monoclinic zirconia, defect pair of F on the O site and F on the O site, charge +1, spin 1/2, on the O site with 3 Zr at a mean 2.09 Å and the O site with 3 Zr at a mean 2.09 Å, about C1 symmetry, nucleus: Zr with 7 O at 2.05 to 2.25 Å, 3.34 Å from the atom with the most spin by DD-PBE0 on HSE06 geometries (remark: hardly checked against measurements for such a metal; the orbital term is left out, and may be large; the isotropic part lacks core polarization) -> axial ⁹¹Zr hyperfine coupling b (A∥ = a + 2b) 0.96 MHz
amorphous Ga-Zn oxide (Ga:Zn = 1:1), O atom (neighbours Ga at 1.93 Å (which has 5 O), Ga at 1.95 Å (4 O), Zn at 2.01 Å (4 O), Zn at 2.22 Å (4 O); 2.64 Å from the defect) at an O vacancy (charge 0; the missing O was bonded to 1 Ga and 3 Zn; nearest metals Zn at 1.4 Å, Zn at 1.8 Å, Zn at 2.1 Å, Ga at 2.2 Å and Ga at 3.5 Å) by r2SCAN (remark: not checked against measurements; a learned potential made the glass; with the core hole its sign may differ) -> initial-state O 1s binding-energy shift (relative to its element's mean in the defect-free film) 0.31 eV, initial-state O 1s binding-energy shift (relative to the same atom without the defect) 0.67 eV
amorphous In-Ga-Zn oxide (In:Ga:Zn = 5:1:6), In atom (bonded to 5 O at 2.13 to 2.33 Å), defect-free, quenched sample 5 by r²SCAN with semicore states (remark: such values missed their lab check, which had only other elements; a learned potential made the glass) -> quadrupole coupling C_Q of ¹¹⁵In -122 MHz
pristine Mo(110) slab, band of the umbrella of CH3 bonded to C (4 modes per cell) at the reacting site after the step SiH3(NiPr2) → SiH3* + NiPr2*, simulation cell of 1.1 nm² by r²SCAN+rVV10 (remark: such values missed their lab check in r2SCAN+rVV10; the product may have lower forms) -> harmonic wavenumber (intensity-weighted mean) 1389 cm-1, harmonic wavenumber with D in place of H 1111 cm-1
amorphous ternary oxide containing indium and zinc in a mole ratio of 1 to 2, O atom (bonded to 2 In and 2 Zn; 2.87 Å from the defect) (the lower in coupling of 2 such) at an O vacancy holding one H (charge -1; as H on metal; the missing O was bonded to 2 In and 2 Zn; nearest metals Zn at 1.9 Å, In at 2.1 Å, Zn at 2.4 Å, In at 2.5 Å and Zn at 2.9 Å) by LAK on r²SCAN geometries (remark: such values missed their lab check; a learned potential made the glass; it may ionize in a larger cell; metals trap two of the electrons, and in HSE06 such forms are almost never as stable as charge +1; includes a lasting rearrangement of the glass) -> quadrupole coupling C_Q of ¹⁷O -2.31 MHz
dissociation step [Pd(HSO₄)(H₂O)₃]⁺ = [Pd(SO₄)(H₂O)₃] + H⁺ (aqueous), ligand, in any protonation state: sulfate by PBE0-D3(BJ)/SMD//B3LYP-D4 with 12 explicit outer waters (remark: the same calculation in ωB97M-V/SMD missed its lab check; the method's mean absolute error on like measurements is 2.2 log units; a species often fell apart among outer waters) -> pKa at 25 °C -6.6
4H-silicon carbide in P6₃mc, defect pair of Cl on the C site and vanadium on the Si site, 4H polytype, charge -1, spin 3/2, on the hexagonal site of C and the hexagonal site of Si, about Cs symmetry, nucleus: V with 3 C at 1.99 to 2.00 Å and 1 Cl at 2.34 Å, part of the defect and with the most spin by HSE06 -> net spin on the atom (in its Voronoi cell) 2.364 electrons, net s spin on the atom (in its PAW sphere) 0.040 electrons, net p spin on the atom (in its PAW sphere) 0.023 electrons, net d spin on the atom (in its PAW sphere) 2.170 electrons
O₃(a) → O₂(a) + O(a) on the Ir(211) surface with a preadsorbed oxygen density of 9.1 atoms/nm², A = 1.09 nm² by RPBE//rev-vdW-DF2 (remark: the layer has a lower arrangement that the search missed; the layer rearranges into a higher form than its reference, and a lower one may exist; the search may have missed a lower arrangement of the layer; any barrier to entering the layer is left out; no saddle, as the path falls straight to the products) -> energy of the proposed path's top relative to the gas-phase reactant 0.14 eV
clean (110) facet of NiAl, ordered monolayer of the alkyne C10H18 (R-C≡CH → RCC* + ½ H2, R = octyl), molecules packed at 3.46 per nm², 2 to a cell by rev-vdW-DF2 (remark: this kind of calculation missed its lab check) -> monolayer thickness (from the uncoated surface's top atom to the molecules', not counting H) 8.0 Å
SiO2 on 4H-SiC(11-20), O atom (bonded to 3 Si at 1.82 to 1.84 Å; 0.3 Å from the defect's centre; 2.5 Å into the 4H-SiC from the interface) at a C vacancy (charge +1; spin moment 1 μB; 2.2 Å into the 4H-SiC from the interface) in a stack by PBEsol ΔSCF on HSE06 geometries (remark: atoms' shifts narrowly missed their lab check; one small model of the interface; atoms move off their sites; includes this model's interface dipole) -> initial-state part of the O 1s shift (relative to the mean line inside the amorphous SiO2 without the defect) 2.77 eV, final-state (screening) part of the O 1s shift (relative to the mean line inside the amorphous SiO2 without the defect) -1.70 eV
H-saturated Si(100)-2×1 (two H per dimer, one on each Si), reaction Si-H* + Al(NMe2)3 → Si-Al(NMe2)2* + HNMe2 (ligand exchange on a hydrogen-ended surface), simulation cell of area 1.18 nm² by transition-state theory on HSE06-D3(BJ)//r²SCAN+rVV10 (remark: not checked against measurements) -> log10 of the rate constant of crossing the barrier in s⁻¹ (from the adsorbed state, 100 °C) 3.5, log10 of the rate constant of crossing the barrier in s⁻¹ (from the adsorbed state, 200 °C) 5.5, log10 of the rate constant of crossing the barrier in s⁻¹ (from the adsorbed state, 300 °C) 6.8, log10 of the rate constant of crossing the barrier in s⁻¹ (from the adsorbed state, 400 °C) 7.7
second intermediate in the aqueous cleavage of the Si-O bond of Si-OH at a corner of the cube Si8O12, whose other corners bear H (a cluster model of SiO2) by water, 3 further explicit waters, in pure water, associative path; at this point: adduct by ωB97M-V/SMD//B3LYP-D4 -> Si-O Wiberg bond order (bond to the leaving group) 0.72, intrinsic atomic orbital charge on the central Si 1.88 e, intrinsic atomic orbital charge on the leaving O -0.92 e
HfSiO4 in I41/amd, La on Hf's site next to P on Si's site, charge -1, spin 1/2, about C1 symmetry, nucleus: O with 1 P at 1.67 Å and 2 Hf at 2.07 to 2.21 Å, 1.67 Å from the atom with the most spin by r²SCAN on HSE06 geometries (remark: this charge is never the stable one) -> quadrupole coupling eQVzz/h of ¹⁷O -3.94 MHz, net spin on the atom (in its Voronoi cell) 0.160 electrons
thermal ALD of HfSi on Si-terminated HfSi(210) (axes b < c < a) from HfCl4, then Si2Cl6, then H2, doses: 10 Pa for 2 s then 100 Pa for 10 s then 100 Pa for 10 s, with 5 s purges by a mean-field microkinetic model on r²SCAN+rVV10//rev-vdW-DF2 (worse than guessing on published processes) (remark: this model missed its lab check; some by-products' volatility is assumed; saturation is unsure, as dense layers rebuild the surface; no growth of HfSi; that may be false, as this functional puts deposition too far uphill; not yet steady) -> net Hf growth per cycle (200 °C) 0.00 atoms/nm², net Si growth per cycle (200 °C) 0.0080 atoms/nm²
amorphous ternary oxide containing indium and gallium in a mole ratio of 2 to 1, O atom (bonded to 1 In and 2 Ga; 2.76 Å from the defect) at an O vacancy holding one H (charge +1; as H on metal; the missing O was bonded to 2 In and 1 Ga; nearest metals Ga at 1.9 Å, In at 2.1 Å, In at 2.7 Å, In at 3.3 Å and In at 3.5 Å) by HSE06 on r²SCAN geometries (remark: such values missed their lab check; a learned potential made the glass) -> quadrupole coupling C_Q of ¹⁷O 6.03 MHz
reaction Ni(EtCp)* → Ni(cyclo[C(CHCH3)CHCHCHCH])* + H* on Al-terminated Ni2Al3(10-11) by harmonic transition-state theory on r²SCAN+rVV10//rev-vdW-DF2 (remark: the same calculation in rev-vdW-DF2 missed its lab check on barriers) -> log10 of the forward rate constant in s⁻¹ (200 °C) 1.4, log10 of the forward rate constant in s⁻¹ (300 °C) 3.4, log10 of the forward rate constant in s⁻¹ (400 °C) 4.9, log10 of the backward rate constant in s⁻¹ (300 °C, per site at unit coverages) 1.4
cubic diamond (carbon), defect pair of a substitutional As impurity and a C interstitial, charge +2, spin 1/2, about Cs symmetry, nucleus: C with 4 C at 1.48 to 1.58 Å, 2.2 Å from the atom with the most spin, mean of 2 alike by DD-PBE0 on HSE06 geometries -> isotropic ¹³C hyperfine coupling a 25.0 MHz, axial ¹³C hyperfine coupling b (A∥ = a + 2b) 2.55 MHz, net spin on the atom (in its Voronoi cell) 0.019 electrons
pristine cobalt (0001) substrate, I atom (bonded to Hf, and to 2 Co of the surface; one of 3 alike) of intact adsorbed HfI4, adsorbed at an areal density of 1.19/nm² by r²SCAN+rVV10 -> bond length I-Hf 2.94 Å, shortest bond length I-Co (to the surface) 2.79 Å, longest bond length I-Co (to the surface) 2.80 Å, height above the adsorbate-free surface's top heavy atom 2.6 Å
uncoated rutile-phase SnO₂(110), ordered monolayer of the phosphonic acid C12H11O3P (R-PO(OH)2 → RPO3H* + H*, R = biphenyl-4-yl, H* on a surface anion), molecules packed at 2.33 per nm², 1 to a cell by BEEF-vdW on rev-vdW-DF2 geometries (remark: not checked against measurements; sensitive to the slab's thickness; protons moved, so the layer isn't quite the equation's product) -> reaction energy per molecule (from the uncoated surface and the gas, negative if favourable) -3.60 eV
reaction Ti(N(CH3)2)2Cl2(g) + 2 SiHCl3(g) + 2 H2(g) → TiSi2(s) + 2 CH3NCH2(g) + 8 HCl(g) by rev-vdW-DF2 (remark: this method missed its lab check, putting depositions too far uphill) -> electronic reaction energy 8.93 eV, reaction free energy with each gas at 1 bar (200 °C) 5.28 eV, reaction free energy with each gas at 1 bar (300 °C) 4.60 eV, reaction free energy with each gas at 1 bar (400 °C) 3.92 eV
reactant complex for gas-phase oxidative addition of CH₃OH to Ru(CH₂CHCHCH₂)(CO)₂ to give RuH(CH₂CHCHCH₂)(CH₃O)(CO)₂, singlet spin state by PW6B95-D3(BJ)//ωB97X-D3(BJ) (remark: not checked against measurements) -> enthalpy at 298 K relative to the separated reactants -57.3 kJ/mol
amorphous Ga-Zn oxide (Ga:Zn = 2:1), O atom (neighbours Ga at 1.82 Å (which has 4 O), Ga at 1.92 Å (5 O), Ga at 1.94 Å (4 O); 2.7 Å from the defect) at an O vacancy (charge 0; the missing O was bonded to 2 Ga and 1 Zn; nearest metals Zn at 1.5 Å, Ga at 1.6 Å, Ga at 1.8 Å, Ga at 3.1 Å and Ga at 3.3 Å), 1 eV broadening, energy scale calibrated to ZnO's measured peak by r²SCAN with half a core hole (remark: not checked against measurements; a learned potential made the glass) -> peak cross-section of the O K-edge absorption (1st of 2 peaks) 1.22 Mb, peak cross-section of the O K-edge absorption (2nd of 2 peaks) 1.11 Mb
gaseous SbCl2(NEt2), name: dichloro(diethylamido)antimony by binary-encounter-Bethe (BEB) theory on Hartree-Fock orbitals with an ωB97M-V threshold (remark: not checked against measurements) -> total electron-impact ionization cross section at 70 eV 22.7 Å², total electron-impact ionization cross section at 100 eV 22.0 Å², total electron-impact ionization cross section at 200 eV 17.1 Å², total electron-impact ionization cross section at 500 eV 9.90 Å², total electron-impact ionization cross section at 1000 eV 5.96 Å²
6-layer stack of BN in Ab Bc Ca Bc Ab Bc stacking, anion positions in capital letters, lowest atomic plane first by r²SCAN+rVV10 (remark: not checked against measurements) -> mean electrostatic potential at layer 5's atoms minus layer 4's (from the bottom) -123.1 mV, electron transfer upward from layer 4 to layer 5 3.27 ×10¹² cm⁻², mean electrostatic potential at layer 6's atoms minus layer 5's (from the bottom) 90.3 mV, electron transfer upward from layer 5 to layer 6 -2.99 ×10¹² cm⁻²
Hf₀.₅Zr₀.₅O₂:Er (Pca2₁, 6.25% cation-site substitution, 1.56% of O sites vacant for charge balance), (001) epitaxial film, biaxial strain of +2%, alloy modelled by one Hf₁₅Zr₁₅Er₂O₆₃ SQS, spatially uniform switching by oxygen transit through the metal planes, via Pbcm by r2SCAN (remark: the same calculation in r2SCAN+rVV10 missed its lab check; real films switch at far lower fields) -> intrinsic coercive field from the path's steepest slope (forward) 17.5 MV/cm, intrinsic coercive field from the path's steepest slope (backward) 16.8 MV/cm
antiparallel bilayer of CdI2-type ZnBr2 on PtSe2 in AbC CbA stacking, bottom-up stacking notation, uppercase anions, strained into a commensurate 1×1 cell by rev-vdW-DF2 (remark: not checked against measurements) -> electrostatic potential step (vacuum above minus below) 106.7 mV
Ru2Al3 in I4/mmm, randomly placed Ru atoms on Al sites, 3.0 per 100 lattice sites, or 5% of the Al sites, begun with parallel moments by LDA on PBEsol geometries (remark: relaxed without spin) -> density of states at the Fermi level 0.40 states/(eV atom)
a-InGaZnO (In:Ga:Zn = 1:1:2), O atom (bonded to 2 Ga and 1 Zn; 3.07 Å from the defect) (the lower in coupling of 2 such) at an O vacancy holding one H (charge +1; as H on metal; the missing O was bonded to 2 Ga and 1 Zn; nearest metals Ga at 1.7 Å, Zn at 2.1 Å, Ga at 2.4 Å, Zn at 3.5 Å and Zn at 3.6 Å) by LAK on r²SCAN geometries (remark: such values missed their lab check; a learned potential made the glass) -> quadrupole coupling C_Q of ¹⁷O 4.70 MHz
α-quartz silica, defect pair of Zr on the Si site and Cu at an interstitial site, charge 0, spin 1/2, about C1 symmetry, nucleus: O with 2 Si at 1.63 to 1.64 Å and 1 Cu at 2.13 Å, 2.13 Å from the atom with the most spin by r²SCAN on HSE06 geometries (remark: this charge is never the stable one; in a test radical the isotropic part was over 25% off the all-electron value) -> isotropic ¹⁷O hyperfine coupling a -31.6 MHz, axial ¹⁷O hyperfine coupling b (A∥ = a + 2b) -2.41 MHz
Sn-doped InGaZnO₄ (R3m, 4% of Zn sites, 4.9×10²⁰ cm⁻³), ordered host with separate Ga and Zn layers, neutral dopant array, undoped-host lattice parameters from r2SCAN, site point group 3m by r2SCAN (remark: not checked against measurements) -> mean nearest-neighbor distance of Sn 2.013 Å, shortest nearest-neighbor distance of Sn 2.012 Å, longest nearest-neighbor distance of Sn 2.014 Å, displacement of Sn from the lattice site 0.06 Å, mean nearest-neighbor distance of the replaced atom in the undoped host 1.987 Å
amorphous ternary oxide containing gallium and zinc in a mole ratio of 5 to 1, O atom (bonded to 3 Ga; 2.95 Å from the defect) at an O vacancy holding one H (charge +1; as H on metal; the missing O was bonded to 3 Ga; nearest metals Ga at 1.7 Å, Ga at 1.8 Å, Ga at 2.6 Å, Ga at 3.3 Å and Ga at 3.4 Å) by r2SCAN (remark: such values missed their lab check; a learned potential made the glass; includes a lasting rearrangement of the glass) -> quadrupole coupling C_Q of ¹⁷O 6.03 MHz, field-gradient asymmetry η 0.56
Al₂O₃/Ge(001) interface, Al atom (bonded to 5 O at 1.76 to 2.08 Å; 3.6 Å from the defect's centre; 4.5 Å into the amorphous Al2O3 from the interface) at an O vacancy (charge +2; 3.5 Å into the amorphous Al2O3 from the interface) in a stack by HSE06 ΔSCF (remark: atoms' shifts narrowly missed their lab check; one small model of the interface; includes a wider rearrangement of the stack; the frozen core made Al's shifts 12% off in test molecules) -> core-level Al 2p binding-energy shift (relative to the same atom without the defect) 1.79 eV